Calculated properties

crystal	system	method	remark	molybdenum 3d5/2 electron binding energy below the Fermi level after calibration against a single experimental peak [eV]	ΔBE(Mo 3d5/2) vs. the substrate peak [eV]
bare Mo(110)	surface Mo atom (bonded to 10 Mo, and to Cl of the adsorbate; level with the adsorbate-free surface's top heavy atom; one of 6 alike) beside reacted SOCl2 (split into S (on Mo), O (on Mo) and 2 × Cl (on Mo)), coverage 0.89 per nm²	PBEsol ΔSCF on r2SCAN+rVV10 geometries	other products may be lower	227.73	-0.17